Computed values

| crystal | symmetry | system | method | remark | substitution energy [eV] |
|---|---|---|---|---|---|
| cubic GeLi$_{2}$Zn | F$\bar{4}$3m | copper incorporated on the zinc sublattice, 1 out of 8 | PET-MAD-S 1.6 (machine-learned potential) | - | -0.10 |
| tetragonal AlCu | P4/mmm | silver incorporated on the copper sublattice, +1.5% biaxial strain in the (001) plane, 1/16 doping | PET-OMat-S (machine-learned potential) | - | 0.59 |
| C15b Cu$_{4}$MgSn | - | bismuth incorporated on the tin sublattice, 1 out of 4 | SevenNet-l3i5 (machine-learned potential) | - | 0.49 |
| tetragonal BiNbO$_{8}$Si$_{2}$ | I$\bar{4}$m2 | phosphorus incorporated on the oxygen sublattice (2-fold site), 1 out of 24 | GGA-PBE | doubtful: it includes the strain energy of another functional's geometry | 6.11 |
| monoclinic As$_{7}$Ga$_{2}$In$_{6}$P | Pm | germanium incorporated on the arsenic sublattice (site 2 of 7), 1 out of 14 | PET-OMat-S (machine-learned potential) | - | 1.10 |
| rock-salt lanthanum monotelluride | Fm$\bar{3}$m | hafnium incorporated on the lanthanum sublattice, 1 out of 16 | GGA-PBEsol | doubtful: it includes the strain energy of another functional's geometry | 3.15 |
| rhombohedral CoNiSi$_{4}$ | R$\bar{3}$m | zinc incorporated on the silicon sublattice (10-fold site), 1 out of 16 | r²SCAN | - | 0.97 |
| CdSnO3 | Pnma | Ga substituting for Cd, 1 in 8 | GGA-PBEsol | - | -0.44 |
| AgCuS | Pnma | Mg substituting for Cu, 1 in 8 | GGA-PBE | - | -0.84 |
| CaPd2Ge2 | I4/mmm | Sn substituting for Ge, 1 in 10 | GGA-PBE | - | 0.24 |
| hexagonal MoS$_{2}$Te$_{2}$W | P$\bar{6}$m2 | chromium incorporated on the molybdenum sublattice, biaxially strained by -1.6% in the ordered crystal's own (0001) plane, 1 out of 4 | r2SCAN+rVV10 | - | 1.14 |
| Hf2SSeTe2 | Cm, #8 | Cl dopant on a S site (Cl_S) (site 2 of 2), 1-in-4 replacement | MACE-MPA-0 (machine-learned potential) | doubtful: it includes the strain energy of another functional's geometry | -0.12 |